Simulation summary

bare monoclinic HfO2(001), C atom (bonded to 3 F and C; C-F 1.33 to 1.36 Å, C-C 1.51 Å) of intact adsorbed hexafluoroacetylacetone (enol), coverage 0.95 per nm² / r2SCAN+rVV10 (remark: the surface is metastable, as it has a lower form; at best metastable, as a reacted form is lower; a bond of the surface opens) / height above the adsorbate-free surface's top heavy atom 2.5 Å